Mo2Nb3Rh (space group Cmmm) by r²SCAN => worst-axis ρ0λ 20.7 ×10⁻¹⁶ Ω m²
Pt2TaTi (space group P4/mmm) by r²SCAN => worst-axis ρ0λ 10.3 ×10⁻¹⁶ Ω m²
C2SbSeTi4 (space group P-6m2) by r²SCAN => worst-axis ρ0λ 33.8 ×10⁻¹⁶ Ω m²
Y6Cu2S (space group P21/c) by r²SCAN => worst-axis ρ0λ 51.7 ×10⁻¹⁶ Ω m², degree of spin polarization of the current -15 %
Ca3RhSi3 (space group Cmcm) by r²SCAN => worst-axis ρ0λ 88.8 ×10⁻¹⁶ Ω m²
PdRh2Zr3 (space group P4/mmm) by r²SCAN => worst-axis ρ0λ 12.8 ×10⁻¹⁶ Ω m²
La5PtZn4 (space group P4/mmm) by r²SCAN => worst-axis ρ0λ 22.4 ×10⁻¹⁶ Ω m², degree of spin polarization of the current -2 %
Ge2IrMg (space group Cmcm) by r²SCAN => worst-axis ρ0λ 25.5 ×10⁻¹⁶ Ω m²
GaNb2Ni3 (space group Fmmm) by r²SCAN => worst-axis ρ0λ 19.4 ×10⁻¹⁶ Ω m²
La2Ni3Si (space group Fmmm) by r²SCAN => worst-axis ρ0λ 31.3 ×10⁻¹⁶ Ω m²
AgAu12Zn3 (space group P4/mmm) by r²SCAN => worst-axis ρ0λ 11.1 ×10⁻¹⁶ Ω m²
CoIn5Tm (space group P4/mmm) by r²SCAN => worst-axis ρ0λ 26.7 ×10⁻¹⁶ Ω m²
C4Sc5Ta (space group C2/m) by r²SCAN => worst-axis ρ0λ 77.7 ×10⁻¹⁶ Ω m²
C3Sc4Si3Ti2 (space group C2/c) by r²SCAN => worst-axis ρ0λ 100 ×10⁻¹⁶ Ω m²
Ba2GaIn3Pd4 (space group P-4m2) by r²SCAN => worst-axis ρ0λ 42.3 ×10⁻¹⁶ Ω m²
GaGe3Ni4 (space group Pmc21) by r²SCAN => worst-axis ρ0λ 30.5 ×10⁻¹⁶ Ω m²